Simulation summary

* VPdAu [C2/m]: DFT (r2SCAN) formation energy -0.25 eV per atom